Calculated properties

## Ir(PF3)* dissociation to Ir* + PF3* on the Si-terminated (011) surface of IrSi, axes ordered b < a < c, with a precoverage of 16.5 Si per nm², slab cell with a surface area of 1.57 nm²
optB88-vdW//rev-vdW-DF2 results
remark: this method puts whole depositions too far uphill; the surface itself rearranges; the layer rearranges into a higher form than its reference, and a lower one may exist
reaction energy (each species adsorbed separately): 0.72 eV

## amorphous oxide with a metal composition of In:Ga:Zn = 1:4:1, O atom (bonded to 2 Ga and 1 Zn; 2.54 Å from the defect) at an O vacancy holding one H (charge -1; as H on metal; the missing O was bonded to 3 Ga and 1 Zn; nearest metals Ga at 1.5 Å, Ga at 1.8 Å, Zn at 2.2 Å, Ga at 2.4 Å and Zn at 3.4 Å)
r2SCAN results
remark: such values missed their lab check; a learned potential made the glass; it may ionize in a larger cell; metals trap two of the electrons, and in HSE06 such forms are almost never as stable as charge +1
quadrupole coupling C_Q of ¹⁷O: 5.69 MHz
field-gradient asymmetry η: 0.65

## RhAl (Pm-3m), in shear on (110) along [1-11], other stresses relaxed
r2SCAN results
strain energy (at 1.4% shear strain): 1.0 meV/atom
strain energy (at 3.5% shear strain): 5.6 meV/atom
strain energy (at 7% shear strain): 19.2 meV/atom
strain energy (at 10.5% shear strain): 38.0 meV/atom
strain energy (at 14% shear strain): 63.0 meV/atom
strain energy (at 17.5% shear strain): 93.2 meV/atom

## B2H6/monolayer WS2, freestanding, molecular adsorption, coverage 0.72 nm⁻²
rev-vdW-DF2//r2SCAN+rVV10 results
remark: not checked against measurements
adsorption energy (negative if bound): -0.22 eV

## reactant-side complex along the gas-phase abstraction path from RuCl2(CO)3 + CH3 to RuCl(CO)3 + CH3Cl, spin doublet
ωB97M-V//ωB97X-D3(BJ) results
remark: not checked against measurements
enthalpy at 298 K relative to the separated reactants: -92.2 kJ/mol

## reaction Ru(EtCp)2* → Ru(cyclo[C(CHCH3)CHCHCHCH])(EtCp)* + H* on Al-terminated RuAl(100) precovered with 14.9 Al per nm², slab cell with a surface area of 1.61 nm²
harmonic transition-state theory on rev-vdW-DF2 results
remark: this method missed its lab check on clean surfaces' barriers; the barrier may be too high, as the path starts above the reactants' lowest state; the layer is metastable; only an estimate, as no saddle converged; may be too fast, as any rise to the separated fragments isn't counted
log10 of the forward rate constant in s⁻¹ (200 °C): -6.1
log10 of the forward rate constant in s⁻¹ (300 °C): -2.8
log10 of the forward rate constant in s⁻¹ (400 °C): -0.5
log10 of the reaction probability per collision from the gas (300 °C): -12.1

## V_O+H complex in a-SnZnO with Sn:Zn = 1:2, no. of sampled sites that can trap electrons: 12, Fermi level position: CBM
HSE06 results
remark: a learned potential made the glass; not checked against measurements
share of sites whose stable charge is +1: 92 %
share of sites whose stable charge is -1: 8 %

## a-Si2N2O, one N2 molecule, at one cell's bottleneck, in a ring of 7 Si, 5 N and 2 O atoms, centred 1.54 Å from the nearest atom of the undisturbed glass, closest contact N to O 2.27 Å
PBE0-D3(BJ) on r2SCAN+rVV10 geometries results
remark: not checked against measurements; a learned potential made the glass; for the intact gas, which may also react with the glass
barrier to permeation (highest point of the easiest path through the glass, relative to the free gas): 4.44 eV
barrier to diffusion (highest point of the easiest path through the glass, relative to the lowest site): 3.86 eV

## C_i near the Al2O3/4H-SiC(0001) interface, 4.0 Å deep in amorphous Al2O3, counted from interface 2 (C face (000-1) of 4H-SiC), coordinated by 1 Al and 2 O at charge +2, by 5 Al at charge -4
HISS results
remark: one site in one model; a metastable level in HSE06; includes a wider rearrangement of the stack; not converged with the cell's size; its depth differs with its charge; the same calculation in HSE06 missed its lab check
transition level above valence band of 4H-SiC (-1/-2): 2.53 eV
transition level above valence band of 4H-SiC (-2/-3): 2.53 eV

## H interstitial defect in the vicinity of the orthorhombic Hf0.5Zr0.5O2(100)/a-Al2O3 interface, 0.1 Å from interface 1 in a-Al2O3, bonded to 1 O for q = +1 and to 2 Al for q = -1
HSE06 results
remark: one site in one model; its depth differs with its charge
net spin moment (charge state -1): 0.00 μB
length of the H atom's shortest bond, to Al (charge state -1): 1.581 Å
intrinsic atomic orbital (IAO) charge of the H atom (charge state -1): -0.29 e

## reaction CH2OH* → CH2* + OH* on Al/Cu-terminated θ-CuAl2(101)
harmonic transition-state theory on r2SCAN+rVV10//rev-vdW-DF2 results
remark: the same calculation in rev-vdW-DF2 missed its lab check on barriers
log10 of the forward rate constant in s⁻¹ (200 °C): 8.0
log10 of the forward rate constant in s⁻¹ (300 °C): 9.1
log10 of the forward rate constant in s⁻¹ (400 °C): 9.8
log10 of the backward rate constant in s⁻¹ (300 °C, per site at unit coverages): -3.3

## (Mg, Ti) co-doped layered hexagonal GaN with 8.33% Mg and 8.33% Ti on the cation sites, layers held flat, epitaxially strained to the (0001) plane of the wurtzite phase at -2% biaxial strain, single Ga40Mg4Ti4N48 SQS
r2SCAN+rVV10 results
remark: not checked against measurements
lattice constant a: 3.140 Å
lattice constant c: 5.134 Å